First-principles data

TiNi4Al5 in P4/mmm | DFT-r2SCAN | average volume per atom: 12.6 Å3/atom